HSE06 on r²SCAN+rVV10 geometries predicts that zinc-blende AlN doped with 18.8% Zn on the cation sublattice and compensated by 6.25% vacancies on the N sublattice (fully relaxed, single Al39Zn9N45 SQS) (remark: not checked against measurements) has a ΔE_VBM with respect to the wurtzite phase (aligned at anion sites) of -0.08 eV and a conduction band edge position relative to the wurtzite conduction band edge, aligned at the anions of 0.02 eV.
HSE06 on r²SCAN+rVV10 geometries gives magnesium and vanadium co-doped AlN, hexagonal BN-like polymorph with planarity enforced, 33.3% and 16.7% of cation sites respectively (fully relaxed, single Al24Mg16V8N48 SQS) (remark: not checked against measurements) a ΔE_VBM with respect to the wurtzite phase (aligned at anion sites) of -0.14 eV and a conduction band edge position relative to the wurtzite conduction band edge, aligned at the anions of -0.23 eV.
HSE06 on r²SCAN+rVV10 geometries predicts that zinc blende AlN with Zn on 25% of the cation sites and V on 12.5% of the cation sites (stress-free, one quasi-random Al30Zn12V6N48 cell) (remark: not checked against measurements) has a ΔE_VBM with respect to the wurtzite phase (aligned at anion sites) of -0.22 eV and a conduction band edge position relative to the wurtzite conduction band edge, aligned at the anions of 0.12 eV.
HSE06 on r²SCAN+rVV10 geometries predicts that zinc and titanium co-doped GaN, hexagonal BN-like polymorph with planarity enforced, 25% and 25% of cation sites respectively (fully relaxed, single Ga24Zn12Ti12N48 SQS) (remark: not checked against measurements) has a ΔE_VBM with respect to the wurtzite phase (aligned at anion sites) of 0.28 eV and a conduction band edge position relative to the wurtzite conduction band edge, aligned at the anions of -0.13 eV.
HSE06 on r²SCAN+rVV10 geometries gives B1-phase Al0.67Sc0.33N with Mg occupying 2.08% and Ti occupying 2.08% of cation sites (fully relaxed, single Al30Sc16TiMgN48 SQS) (remark: not checked against measurements) a ΔE_VBM with respect to the wurtzite phase (aligned at anion sites) of 1.08 eV and a conduction band edge position relative to the wurtzite conduction band edge, aligned at the anions of -0.96 eV.
HSE06 on r²SCAN+rVV10 geometries predicts that rock salt AlN with Y on 41.7% of the cation sites (stress-free, one quasi-random Al28Y20N48 cell) (remark: not checked against measurements) has a ΔE_VBM with respect to the wurtzite phase (aligned at anion sites) of 0.58 eV and a conduction band edge position relative to the wurtzite conduction band edge, aligned at the anions of -0.45 eV.
HSE06 on r²SCAN+rVV10 geometries predicts that NaCl-type Al0.67Sc0.33N with beryllium substituting for 6.25% of the cations and charge-balancing vacancies at 2.08% of the nitrogen positions (fully relaxed, single Al29Sc16Be3N47 SQS) (remark: not checked against measurements) has a ΔE_VBM with respect to the wurtzite phase (aligned at anion sites) of 1.00 eV and a conduction band edge position relative to the wurtzite conduction band edge, aligned at the anions of 0.24 eV.
HSE06 on r²SCAN+rVV10 geometries gives Y-substituted AlN in the zinc blende structure, with an Y cation site fraction of 8.33% (fully relaxed, single Al44Y4N48 SQS) (remark: not checked against measurements) a ΔE_VBM with respect to the wurtzite phase (aligned at anion sites) of -0.11 eV and a conduction band edge position relative to the wurtzite conduction band edge, aligned at the anions of -0.85 eV.
HSE06 on r²SCAN+rVV10 geometries predicts that rs-AlN with 4.17 cation% Y (fully relaxed, single Al46Y2N48 SQS) (remark: not checked against measurements) has a ΔE_VBM with respect to the wurtzite phase (aligned at anion sites) of 0.90 eV and a conduction band edge position relative to the wurtzite conduction band edge, aligned at the anions of 0.78 eV.
HSE06 on r²SCAN+rVV10 geometries predicts that layered hexagonal (held flat) GaN with Be on 2.08% of the cation sites and O on 2.08% of the anion sites (stress-free, one quasi-random Ga47BeN47O cell) (remark: not checked against measurements) has a ΔE_VBM with respect to the wurtzite phase (aligned at anion sites) of 0.50 eV and a conduction band edge position relative to the wurtzite conduction band edge, aligned at the anions of -0.04 eV.
HSE06 on r²SCAN+rVV10 geometries predicts that Y-substituted Al0.75Sc0.25N in the zinc blende structure, with an Y cation site fraction of 8.33% (fully relaxed, single Al32Sc12Y4N48 SQS) (remark: not checked against measurements) has a ΔE_VBM with respect to the wurtzite phase (aligned at anion sites) of -0.07 eV and a conduction band edge position relative to the wurtzite conduction band edge, aligned at the anions of -0.75 eV.
HSE06 on r²SCAN+rVV10 geometries gives cubic zinc-blende AlN with 8.33% of the cations substituted by Zn and 8.33% by Hf (fully relaxed, single Al40Zn4Hf4N48 SQS) (remark: not checked against measurements) a ΔE_VBM with respect to the wurtzite phase (aligned at anion sites) of 0.26 eV and a conduction band edge position relative to the wurtzite conduction band edge, aligned at the anions of -0.37 eV.
HSE06 on r²SCAN+rVV10 geometries predicts that rs-GaN with 33.3 cation% Y (fully relaxed, single Ga32Y16N48 SQS) (remark: not checked against measurements) has a ΔE_VBM with respect to the wurtzite phase (aligned at anion sites) of 0.54 eV and a conduction band edge position relative to the wurtzite conduction band edge, aligned at the anions of -0.02 eV.
HSE06 on r²SCAN+rVV10 geometries predicts that layered hexagonal (held flat) Al0.75Sc0.25N with Zn on 2.08% of the cation sites and Si on 2.08% of the cation sites (stress-free, one quasi-random Al34Sc12SiZnN48 cell) (remark: not checked against measurements) has a ΔE_VBM with respect to the wurtzite phase (aligned at anion sites) of 1.04 eV and a conduction band edge position relative to the wurtzite conduction band edge, aligned at the anions of -0.40 eV.
HSE06 on r²SCAN+rVV10 geometries gives Y-substituted AlN in the zinc blende structure, with an Y cation site fraction of 25% (fully relaxed, single Al36Y12N48 SQS) (remark: not checked against measurements) a ΔE_VBM with respect to the wurtzite phase (aligned at anion sites) of -0.10 eV and a conduction band edge position relative to the wurtzite conduction band edge, aligned at the anions of -0.36 eV.
HSE06 on r²SCAN+rVV10 geometries gives rock salt GaN with Sc on 33.3% of the cation sites (stress-free, one quasi-random Ga32Sc16N48 cell) (remark: not checked against measurements) a ΔE_VBM with respect to the wurtzite phase (aligned at anion sites) of 0.60 eV and a conduction band edge position relative to the wurtzite conduction band edge, aligned at the anions of 0.05 eV.
HSE06 on r²SCAN+rVV10 geometries gives Be-substituted Zn0.67Mg0.33O in the zinc blende structure, with a Be cation site fraction of 16.7% (fully relaxed, single Zn24Mg16Be8O48 SQS) (remark: not checked against measurements) a ΔE_VBM with respect to the wurtzite phase (aligned at anion sites) of 0.02 eV and a conduction band edge position relative to the wurtzite conduction band edge, aligned at the anions of -0.14 eV.
HSE06 on r²SCAN+rVV10 geometries predicts that layered hexagonal AlN doped with 16.7 cat% Yb, held flat (fully relaxed, single Al40Yb8N48 SQS) (remark: not checked against measurements; 4f levels left out) has a ΔE_VBM with respect to the wurtzite phase (aligned at anion sites) of 1.31 eV and a conduction band edge position relative to the wurtzite conduction band edge, aligned at the anions of -0.02 eV.
HSE06 on r²SCAN+rVV10 geometries gives cubic zinc-blende AlN with 12.5% of the cations substituted by Mg and 12.5% by Si (fully relaxed, single Al36Mg6Si6N48 SQS) (remark: not checked against measurements) a ΔE_VBM with respect to the wurtzite phase (aligned at anion sites) of -0.21 eV and a conduction band edge position relative to the wurtzite conduction band edge, aligned at the anions of -0.91 eV.
HSE06 on r²SCAN+rVV10 geometries gives zinc and titanium co-doped Al0.67Sc0.33N, hexagonal BN-like polymorph with planarity enforced, 4.17% and 4.17% of cation sites respectively (fully relaxed, single Al28Sc16Ti2Zn2N48 SQS) (remark: not checked against measurements) a ΔE_VBM with respect to the wurtzite phase (aligned at anion sites) of 0.96 eV and a conduction band edge position relative to the wurtzite conduction band edge, aligned at the anions of -0.38 eV.
HSE06 on r²SCAN+rVV10 geometries gives B1-phase GaN with Ca occupying 25% and Ti occupying 25% of cation sites (fully relaxed, single Ga24Ca12Ti12N48 SQS) (remark: not checked against measurements) a ΔE_VBM with respect to the wurtzite phase (aligned at anion sites) of -0.06 eV and a conduction band edge position relative to the wurtzite conduction band edge, aligned at the anions of -0.07 eV.
HSE06 on r²SCAN+rVV10 geometries gives zinc and titanium co-doped GaN, hexagonal BN-like polymorph with planarity enforced, 12.5% and 12.5% of cation sites respectively (fully relaxed, single Ga36Zn6Ti6N48 SQS) (remark: not checked against measurements) a ΔE_VBM with respect to the wurtzite phase (aligned at anion sites) of 0.35 eV and a conduction band edge position relative to the wurtzite conduction band edge, aligned at the anions of 0.35 eV.
HSE06 on r²SCAN+rVV10 geometries predicts that NaCl-type Zn0.67Mg0.33O with sodium substituting for 4.17% of the cations and charge-balancing vacancies at 2.08% of the oxygen positions (fully relaxed, single Zn30Mg16Na2O47 SQS) (remark: not checked against measurements) has a ΔE_VBM with respect to the wurtzite phase (aligned at anion sites) of 0.29 eV and a conduction band edge position relative to the wurtzite conduction band edge, aligned at the anions of 0.01 eV.
HSE06 on r²SCAN+rVV10 geometries predicts that silicon-doped, cation-deficient Al0.75Sc0.25N, hexagonal BN-like polymorph with planarity enforced, 6.25% dopant and 2.08% compensating vacancies on cation sites (fully relaxed, single Al32Sc12Si3N48 SQS) (remark: not checked against measurements) has a ΔE_VBM with respect to the wurtzite phase (aligned at anion sites) of 0.47 eV and a conduction band edge position relative to the wurtzite conduction band edge, aligned at the anions of -0.34 eV.
HSE06 on r²SCAN+rVV10 geometries predicts that cubic (zinc blende) Al0.75Sc0.25N with 8.33% cation substitution by Zn and 8.33% anion substitution by O (fully relaxed, single Al32Sc12Zn4N44O4 SQS) (remark: not checked against measurements) has a ΔE_VBM with respect to the wurtzite phase (aligned at anion sites) of -0.11 eV and a conduction band edge position relative to the wurtzite conduction band edge, aligned at the anions of -0.67 eV.
HSE06 on r²SCAN+rVV10 geometries gives layered hexagonal AlN doped with 4.17 cat% Yb, held flat (fully relaxed, single Al46Yb2N48 SQS) (remark: not checked against measurements; 4f levels left out) a ΔE_VBM with respect to the wurtzite phase (aligned at anion sites) of 1.25 eV and a conduction band edge position relative to the wurtzite conduction band edge, aligned at the anions of 0.27 eV.